Simulation summary

AgMgBaGe₂ (space group I-4m2) / r2SCAN+SOC / computed band gap: 0.00 eV